According to DFT (r2SCAN), Na2HgF5 (space group P4/mmm, tetragonal) has an average volume per atom of 17.7 Å^3/atom.
At the DFT (LDA) level, LuRhH6 (space group R-3m) shows an average volume per atom of 7.4 Å^3/atom.